First-principles data

When MgZn4S5 (P3m1) is calculated with r2SCAN, Reuss's bound at 300 K, the r2SCAN Reuss-averaged bulk modulus at 300 K is 71.7 GPa. When ZrTi3N4 (Cmmm) is calculated with r2SCAN, Reuss's bound at 300 K, the r2SCAN Reuss-averaged bulk modulus at 300 K is 269.9 GPa.